Calculated properties

1. hexagonal CoMg<sub>4</sub>Y<sub>9</sub> (space group P6<sub>3</sub>/mmc): r2SCAN elastic constant C<sub>11</sub> 75.9 GPa, elastic constant C<sub>12</sub> 30.8 GPa, elastic constant C<sub>13</sub> 25.6 GPa, elastic constant C<sub>33</sub> 90.5 GPa, elastic constant C<sub>44</sub> 26.1 GPa
2. Ba4SiP4 (space group P42/nmc): r2SCAN+rVV10 elastic constant C<sub>11</sub> 67.2 GPa, elastic constant C<sub>12</sub> 40.7 GPa, elastic constant C<sub>13</sub> 24.3 GPa, elastic constant C<sub>33</sub> 83.9 GPa, elastic constant C<sub>44</sub> 17.8 GPa, elastic constant C<sub>66</sub> 34.9 GPa
3. trigonal ThInLiBr<sub>6</sub> (space group P-31c): r2SCAN+rVV10 elastic constant C<sub>11</sub> 29.3 GPa, elastic constant C<sub>12</sub> 15.1 GPa, elastic constant C<sub>13</sub> 12.1 GPa, elastic constant C<sub>33</sub> 16.7 GPa, elastic constant C<sub>44</sub> 7.4 GPa, elastic constant C<sub>15</sub> 4.3 GPa
4. tetragonal VCoMg<sub>6</sub>O<sub>8</sub> (space group P4/mmm): r2SCAN+U elastic constant C<sub>11</sub> 324 GPa, elastic constant C<sub>12</sub> 94.0 GPa, elastic constant C<sub>13</sub> 98.2 GPa, elastic constant C<sub>33</sub> 321 GPa, elastic constant C<sub>44</sub> 131 GPa, elastic constant C<sub>66</sub> 129 GPa
5. Ti4SnC2S (space group P-6m2): r2SCAN elastic constant C<sub>11</sub> 295 GPa, elastic constant C<sub>12</sub> 85.8 GPa, elastic constant C<sub>13</sub> 91.9 GPa, elastic constant C<sub>33</sub> 314 GPa, elastic constant C<sub>44</sub> 122 GPa
6. orthorhombic BiSnPt<sub>2</sub> (space group Pmmn): r2SCAN elastic constant C<sub>44</sub> 39.4 GPa, elastic constant C<sub>55</sub> 25.6 GPa, elastic constant C<sub>66</sub> 44.3 GPa
7. orthorhombic IrNiFeTi (space group Pmmm): r2SCAN elastic constant C<sub>44</sub> 119 GPa, elastic constant C<sub>55</sub> 127 GPa, elastic constant C<sub>66</sub> 132 GPa
8. triclinic C<sub>26</sub>H<sub>20</sub>O<sub>4</sub> (space group P-1): r2SCAN+rVV10 elastic constant C<sub>24</sub> 3.9 GPa, elastic constant C<sub>25</sub> -2.4 GPa, elastic constant C<sub>26</sub> -1.3 GPa, elastic constant C<sub>34</sub> -4.9 GPa, elastic constant C<sub>35</sub> 1.9 GPa, elastic constant C<sub>36</sub> -2.9 GPa
9. BaAgAuF₆ (space group C2): r2SCAN elastic constant C<sub>11</sub> 89.7 GPa, elastic constant C<sub>12</sub> 11.0 GPa, elastic constant C<sub>13</sub> 41.8 GPa, elastic constant C<sub>22</sub> 50.4 GPa, elastic constant C<sub>23</sub> 14.0 GPa, elastic constant C<sub>33</sub> 103 GPa
10. Mo2Ru6B (space group Fm-3m): r2SCAN elastic constant C<sub>11</sub> 497 GPa, elastic constant C<sub>12</sub> 208 GPa, elastic constant C<sub>44</sub> 175 GPa
11. tetragonal SnIn<sub>3</sub>Sc<sub>12</sub> (space group P4/mmm): r2SCAN elastic constant C<sub>11</sub> 106 GPa, elastic constant C<sub>12</sub> 46.7 GPa, elastic constant C<sub>13</sub> 47.2 GPa, elastic constant C<sub>33</sub> 105 GPa, elastic constant C<sub>44</sub> 52.1 GPa, elastic constant C<sub>66</sub> 51.6 GPa
12. ScCuGa5 (space group P4/mmm): r2SCAN elastic constant C<sub>11</sub> 145 GPa, elastic constant C<sub>12</sub> 36.0 GPa, elastic constant C<sub>13</sub> 71.0 GPa, elastic constant C<sub>33</sub> 127 GPa, elastic constant C<sub>44</sub> 23.4 GPa, elastic constant C<sub>66</sub> 34.3 GPa